Computed values

DFT (r2SCAN) predicts that an O atom (bonded to 4 Zn; 2.98 Å from the defect) at an O vacancy holding two H (charge +2; as one H on metal and a hydroxyl; the missing O was bonded to 3 In and 1 Zn; nearest metals In at 2.0 Å, In at 2.3 Å, In at 2.4 Å, Zn at 2.4 Å and Zn at 3.0 Å) in InGaZnO4 (amorphous) (remark: such values missed their lab check; a learned potential made the glass) has a quadrupole coupling C_Q of ¹⁷O of 3.55 MHz and a field-gradient asymmetry η of 0.18.